GGA-PBE run on VMnP in P4/nmm, #129, (110)-plane biaxial strain: +3%, cell clamped out of plane (remark: doubtful) finished: average nearest-neighbour interatomic distance = 2.420 angstrom, shortest center-to-vertex distance in the V coordination polyhedron = 2.478 angstrom, largest V–ligand distance in the first coordination shell = 2.772 angstrom
r²SCAN run on Hf2MoN3 in P-3m1, #164 finished: D_calc = 12.36 g/cm³, average nearest-neighbour interatomic distance = 2.204 angstrom, lattice constant a = 3.196 angstrom, unit cell dimension c = 7.520 angstrom, Hf-site bond length averaged over the 6 nearest neighbours = 2.230 angstrom